First-principles data

r²SCAN run on non-crystalline In–Ga–Zn oxide with [In]:[Ga]:[Zn] = 1:4:1, Ga atom (bonded to 5 O; 2.86 Å from the defect) at an O vacancy holding two H (charge 0; as two H on metals; the missing O was bonded to 1 In, 1 Ga and 1 Zn; nearest metals Zn at 2.1 Å, Ga at 2.2 Å, In at 2.6 Å, Ga at 2.8 Å and Zn at 3.1 Å) (remark: such values missed their lab check; a learned potential made the glass) finished: ⁷¹Ga C_Q = -12.1 MHz, quadrupolar asymmetry parameter ηQ = 0.89
LAK on r²SCAN geometries run on non-crystalline In–Ga–Zn oxide with [In]:[Ga]:[Zn] = 1:3:6, Ga atom (bonded to 4 O; 3.87 Å from the defect) at an O vacancy with one H 2.5 Å away (charge -1; as H on metal; the missing O was bonded to 1 Ga and 2 Zn; the metals nearest to the vacant site are Zn at 1.3 Å, Ga at 1.7 Å, Ga at 2.8 Å, Zn at 2.9 Å and Zn at 3.4 Å) (remark: such values missed their lab check; a learned potential made the glass; metals trap two of the electrons, and in HSE06 such forms are almost never as stable as charge +1; the sign means little, as η is near 1) finished: ⁷¹Ga C_Q = -16.8 MHz
r²SCAN run on non-crystalline In-Ga oxide of metal composition In:Ga = 1:2, Ga atom (bonded to 4 O; 3.28 Å from the defect) at interstitial H (charge -1; as a hydroxyl; nearest metals Ga at 2.4 Å, Ga at 2.5 Å, Ga at 2.8 Å, In at 2.9 Å and In at 3.2 Å) (remark: such values missed their lab check; a learned potential made the glass; metals trap two of the electrons, and in HSE06 such forms are almost never as stable as charge +1; includes a lasting rearrangement of the glass) finished: ⁷¹Ga C_Q = 34.3 MHz, quadrupolar asymmetry parameter ηQ = 0.57
HSE06 on r²SCAN geometries run on amorphous In-Ga oxide (In:Ga = 1:5), Ga atom (bonded to 5 O; to 4 O without the defect; 3.62 Å from the defect) at an O vacancy (charge +2; the missing O was bonded to 3 Ga; nearest metals Ga at 2.2 Å, Ga at 2.3 Å, Ga at 2.3 Å, Ga at 3.4 Å and In at 3.4 Å) (remark: such values missed their lab check; a learned potential made the glass) finished: ⁷¹Ga C_Q = -24.7 MHz
LAK on r²SCAN geometries run on non-crystalline Ga-Zn oxide of metal composition Ga:Zn = 5:1, Ga atom (bonded to 4 O; 2.40 Å from the defect) at interstitial H (charge +1; as a hydroxyl; nearest metals Ga at 2.4 Å, Zn at 2.5 Å, Ga at 3.0 Å, Ga at 3.1 Å and Ga at 3.2 Å) (remark: such values missed their lab check; a learned potential made the glass) finished: ⁷¹Ga C_Q = 12.5 MHz
LAK on r²SCAN geometries run on non-crystalline Ga-Zn oxide of metal composition Ga:Zn = 2:1, Ga atom (bonded to 4 O; 2.48 Å from the defect) at interstitial H (charge +1; as a hydroxyl; nearest metals Ga at 2.4 Å, Zn at 2.5 Å, Ga at 2.5 Å, Ga at 2.6 Å and Zn at 3.3 Å) (remark: such values missed their lab check; a learned potential made the glass; the sign means little, as η is near 1) finished: ⁷¹Ga C_Q = -10.8 MHz
LAK on r²SCAN geometries run on amorphous Ga-Zn oxide (Ga:Zn = 1:1), Ga atom (neighbours O at 1.85, 1.88, 1.92 and 2.19 Å; H at 1.61 Å; nearest metal Ga at 2.86 Å; 1.61 Å from the defect) at an O vacancy holding two H (charge 0; as two H on metals; the missing O was bonded to 2 Ga and 1 Zn; nearest metals Ga at 1.8 Å, Ga at 1.9 Å, Zn at 2.4 Å, Zn at 2.6 Å and Ga at 3.4 Å) (remark: such values missed their lab check; a learned potential made the glass; includes a lasting rearrangement of the glass) finished: ⁷¹Ga C_Q = -17.3 MHz, quadrupolar asymmetry parameter ηQ = 0.39
LAK on r²SCAN geometries run on non-crystalline In–Ga–Zn oxide with [In]:[Ga]:[Zn] = 2:3:1, Ga atom (bonded to 4 O; 3.55 Å from the defect) at an O vacancy holding one H (charge +1; as H on metal; the missing O was bonded to 2 Ga and 1 Zn; nearest metals Ga at 1.7 Å, Zn at 2.2 Å, Ga at 2.2 Å, Zn at 2.8 Å and Ga at 3.2 Å) (remark: such values missed their lab check; a learned potential made the glass; includes a lasting rearrangement of the glass) finished: ⁷¹Ga C_Q = 18.6 MHz